Simulation summary

| compound | symmetry | functional | remark | E_f [eV atom⁻¹] |
|---|---|---|---|---|
| Ca2Cu2SiGe | P-6m2 | GGA-PBEsol | - | -0.42 |
| cubic Ag2AlF6Li | Fm-3m | PET-MAD-S 1.6 (machine-learned potential) | - | -2.71 |
| cubic GaMo2Ni | F-43m | r2SCAN+rVV10 | - | 0.08 |
| CaGeAs2O8 | C2/m | GGA-PBEsol | - | -1.75 |
| rhombohedral Au3KNa2P2 | R-3m | r2SCAN+SOC | - | -0.52 |
| triclinic MnTiF6 (manganese hexafluorotitanate) | P-1 | r²SCAN | doubtful: it includes the strain energy of another functional's geometry | -3.43 |
| tetragonal PbSe2Zn | I-42d | WC | doubtful: it includes the strain energy of another functional's geometry | -0.44 |
| Sn4S6TeSe | Pm | r2SCAN+rVV10 | doubtful: it includes the strain energy of another functional's geometry | -0.49 |
| trigonal S5SeTaV2 | P3m1 | LDA | doubtful | -1.05 |
| orthorhombic ordered Cs0.5Rb0.5KZnO2 | Amm2 | r2SCAN+D3(BJ) | - | -1.42 |
| Sc2SnP | R-3m | HSE | - | -1.18 |
| Ga5N4P | Imm2 | PET-OMAD-S (machine-learned potential) | - | -0.45 |
| monoclinic ordered BeZnSe0.5S1.5 | C2 | GGA-PBEsol | - | -0.90 |
| tetragonal Rb2TeBr6 (rubidium hexabromotellurate) | I4/m | GGA-PBEsol | - | -1.20 |
| Ag5Au | Pmmm | r²SCAN | - | -0.04 |
| BaPdAsO6 | P312 | r2SCAN+rVV10 | - | -1.48 |